Simulation summary

We ran DFT-r2SCAN on Ni2In (space group #227) (remark: doubtful) and found that its electron-phonon resistivity at 300 K is 31.1 μΩ-cm.
We ran PET-OMat-S (machine-learned potential) on HgZnCdSe3 (space group #9) (+2% axial strain along [010] at fixed cross-section) and found that its frequency of the lowest Γ-point optical mode (negative values denote imaginary frequencies) is 28.66 cm-1.
We ran r²SCAN+SOC on AgGa4AlTe8 (space group P-42m) and found that its formation energy is -0.40 eV/atom.
We ran DFT-r2SCAN on Ba2LaTaO6 (space group #12) (biaxial ε∥ = -2%, (001) plane) (remark: without LO-TO splitting) and found that its highest optical phonon frequency at Γ is 795 cm-1.
When MgLa2Y (space group #119) is calculated with PET-MAD-S 1.6 (machine-learned potential) (remark: without LO-TO splitting), the highest optical phonon frequency at Γ is 204 cm-1.
When CaMgLaWO6 (space group #8) is calculated with r²SCAN+D3(BJ), the atomic volume is 13.3 Å3/atom.
We ran MS0 on Zr2Si (space group #140) and found that its near-Fermi-level density of states (DOS, window half-width ≈ 0.2 eV) is 0.497 states/eV per atom.
We ran DFT (LDA) on Ga7AlAs7Bi (space group R3m) (remark: doubtful: it includes the strain energy of another functional's geometry) and found that its formation energy is -0.28 eV/atom.
We ran DFT-HSE06 on TaNbSi (space group #69) and found that its atomic volume is 16.1 Å3/atom.
We ran r²SCAN+rVV10 on Pb2CdO2I2 (space group C2/m) and found that its atomic volume is 25.4 Å3/atom.
We ran DFT-r2SCAN on Ac4Se3SBr4 (space group #121) and found that its hole conductivity effective mass (directional harmonic mean) is 0.790 mₑ, its highest Gamma-point phonon wavenumber of the calculated cell is 226.5 cm-1 and its AcSBr–AcSeBr mixing energy (P4/nmm endmembers as reference) is 3.608 meV atom⁻¹.
We ran DFT-HSE06 on HgZnO2 (space group #122) (in the CdZnO2 lattice) and found that its computed direct gap Eg,dir is 0.299 eV.
When MgCd4O5 (space group I-4) (-0.75% uniaxial strain along [001]) is calculated with DFT-HSE06, the computed direct gap Eg,dir is 1.635 eV, the strain energy per atom is 0.093 meV atom⁻¹ and the uniaxial stress (tension positive) is -0.255 GPa.
When δ-HfN (+3.6% shear, axes [001] and [110]) is calculated with DFT-HSE06 (remark: without LO-TO splitting), the highest optical phonon frequency at Γ is 512 cm-1.
When Mo3Pb (space group #223) is calculated with r²SCAN+SOC, the formation energy is 0.42 eV/atom.
We ran DFT-r2SCAN on InPOS3 (space group #1) (in the GaPOS3 lattice) and found that its computed direct gap Eg,dir is 3.038 eV.
We ran SevenNet-0 (machine-learned potential) on SnHfSi2O7 (space group #5) and found that its frequency of the lowest Γ-point optical mode (negative values denote imaginary frequencies) is 38.13 cm-1.
When K3RbIn2Sb2 (space group #6) is calculated with DFT-r2SCAN, the θD from the mean sound velocity is 154.5 K.
We ran HISS on Cd2AsBr (space group #122) and found that its computed electronic band gap is 1.70 eV.
We ran DFT-PBEsol on Mg2CdZnSe4 (space group #115) (biaxial ε∥ = -1%, (110) plane) (remark: without LO-TO splitting) and found that its highest optical phonon frequency at Γ is 327 cm-1.
We ran r²SCAN+rVV10 on LaZn3Al (space group #107) and found that its formation energy is -0.42 eV/atom.
When MgScNiCu (space group #216) is calculated with DFT-HSE06, the computed electronic band gap is 0.00 eV.
We ran MGGAC on ZrTe2 (space group C2/m) (remark: doubtful: the gap is so narrow that the bands may be crossed or inverted) and found that its computed direct gap Eg,dir is 0.343 eV.
When GeC (space group #187) (under biaxial strain of -3% in the (0001) plane, other dimensions fixed) is calculated with TM, the strain energy per atom is 36.07 meV atom⁻¹ and the mean in-plane stress (negative in compression) is -16.60 GPa.